Simulation summary

[transition-state theory on ωB97M-V//r²SCAN+rVV10] methylated amorphous SiO2 (a model of SiOCH), with 2.8 Si-CH3 and 1.4 OH per nm², reaction O-H* + Ru(EtCp)(dmpd) → O-Ru(EtCp)* + Hdmpd (Ru(EtCp)(dmpd) = (2,4-dimethylpentadienyl)(ethylcyclopentadienyl)ruthenium) at a full inhibitor layer of bis(dimethylamino)dimethylsilane (bound by SiMe2(NMe2)2 + H* → SiC4H12N* + C2H7N; 0.7 per nm²), 1.45 nm² cell, gas at 10 Pa (remark: not checked against measurements; one patch of a glass that a learned potential made; the slab may have a lower form; with estimated vibrations): Arrhenius desorption energy E_des of the gaseous product, T = 250 °C = 1.33 eV, log10 of the first-order rate constant for desorption of the gaseous product in s⁻¹ at 250 °C = 6.9